Computed values

bare bixbyite Y2O3(111) surface, ligand transfer O* + SOCl2 → O-SOCl* + Cl*, which hands Cl to a top Y atom (originally bonded to 5 O), A = 1.94 nm² per surface cell by r2SCAN+rVV10 (remark: not checked against measurements) => adsorption energy before reaction (negative if bound) -1.35 eV, reaction energy (from the separated reactants to the product) -2.01 eV
Cl-covered Ge(110), reaction GeH4(g) + Cl* → GeH3* + HCl(g) (exchange with a surface group; the two bonds swap partners) at a surface Ge atom, 1.36 nm² cell by rev-vdW-DF2//r2SCAN+rVV10 (remark: not checked against measurements; includes the strain of a crowded layer) => adsorption energy before reaction (negative if bound) -0.27 eV, reaction energy (from the separated reactants to the separated products) -0.15 eV
(2×1) Si(100) with H on every dimer atom, one each, etch step (*Ge)(*Si)(*SiH)SiH + HCl(g) → (*Ge)(*Si)SiHCl + *SiH2 (HCl breaking the Si-Si dimer bond; Ge in place of one of the site's Si neighbours), A = 1.18 nm² per surface cell by rev-vdW-DF2//r2SCAN+rVV10 (remark: not checked against measurements) => adsorption energy before reaction (negative if bound) -0.14 eV, reaction energy (from the separated reactants to the product) -0.90 eV
4H-polytype SiC, (0001) surface with bilayer steps, remaining dangling bonds terminated by H, reaction PH3(g) → PH2* + H* (dissociative adsorption; PH2 goes to the Si atom and H to the C atom) at an atom of a step's edge and the lower terrace's nearest (bare C and bare Si), lateral cell area of 2.62 nm² by RPBE//r2SCAN+rVV10 (remark: not checked against measurements) => adsorption energy before reaction (negative if bound) -0.71 eV, reaction energy (from the separated reactants to the product) -2.71 eV
clean α-MoO3(010) surface, ligand transfer O* + Hacac → O-H* + acac*, which hands acac to a top Mo atom (originally bonded to 6 O), A = 1.29 nm² per surface cell by r2SCAN+rVV10 (remark: not checked against measurements; the slab may be too thin) => adsorption energy before reaction (negative if bound) -0.41 eV, reaction energy (from the separated reactants to the product) 0.01 eV, reaction energy (from the separated reactants to the product, at the best site found) -0.19 eV
otherwise H-covered Si(001)-2×1, reaction SiH4(g) → SiH3* + H* (dissociative adsorption; SiH3 goes to the Ge atom and H to the Si atom) at the two atoms of one dimer (bare Si and bare Ge), 2.36 nm² cell by ωB97M-V//r2SCAN+rVV10 with a CCSD(T) cluster correction (remark: not checked against measurements) => adsorption energy before reaction (negative if bound) -0.34 eV, reaction energy (from the separated reactants to the product) -2.20 eV
bare Ru(0001), reaction aniline → NHPh* + H* (dissociative adsorption), 1.01 nm² cell by r2SCAN+rVV10 (remark: not checked against measurements) => adsorption energy before reaction (negative if bound) -3.48 eV, reaction energy (from the separated reactants to the product) -3.20 eV, reaction energy (from the separated reactants to the product, at the best site found) -3.53 eV
HfO2(-111) (monoclinic phase, bare surface), ligand transfer O* + TiF4 → O-TiF3* + F*, which hands F to a top Hf atom (originally bonded to 6 O), A = 1.31 nm² per surface cell by ωB97M-V//r2SCAN+rVV10 (remark: not checked against measurements) => adsorption energy before reaction (negative if bound) -3.08 eV, reaction energy (from the separated reactants to the product) -2.84 eV, reaction energy (from the separated reactants to the product, at the best site found) -2.98 eV